Simulation summary

We ran PBEsol on HSE06 geometries on a pair made of a lithium-on-magnesium substitution and a nitrogen-on-oxygen substitution in rock-salt MgO (charge +3, spin 1/2, about Cs symmetry, nucleus: Mg with 6 O at 2.03 to 2.38 Å, 3.3 Å from the atom with the most spin, mean of 2 alike) (remark: the isotropic part lacks core polarization) and found that its isotropic ²⁵Mg hyperfine coupling a is -0.53 MHz and its axial ²⁵Mg hyperfine coupling b (A∥ = a + 2b) is -0.22 MHz.

When a pair made of a boron-on-carbon substitution and a magnesium-on-silicon substitution in 4H-SiC (No. 186) (4H polytype, charge -2, spin 1/2, on the quasi-cubic site of C and the quasi-cubic site of Si, about C3v symmetry, nucleus: Mg with 3 C at 2.07 Å and 1 B at 2.21 Å, part of the defect, 2.21 Å from the atom with the most spin) is calculated with DD-PBE0 on HSE06 geometries (remark: the isotropic part lacks core polarization), the isotropic ²⁵Mg hyperfine coupling a is -13.9 MHz and the axial ²⁵Mg hyperfine coupling b (A∥ = a + 2b) is -4.57 MHz.

When a pair made of a magnesium-on-aluminum substitution and an yttrium-on-aluminum substitution in wurtzite AlN (charge 0, spin 1/2, about Cs symmetry, nucleus: Mg with 4 N at 1.98 to 2.12 Å, part of the defect, 2.12 Å from the atom with the most spin) is calculated with PBEsol on HSE06 geometries (remark: the isotropic part lacks core polarization), the isotropic ²⁵Mg hyperfine coupling a is 2.33 MHz and the axial ²⁵Mg hyperfine coupling b (A∥ = a + 2b) is -0.40 MHz.